Simulation summary

* NiSrTeO6 [P312], (0001) biaxial strain, ε = +3.6%: SevenNet-0+D3(BJ) (machine-learned potential) volume 13.8 Å³ per atom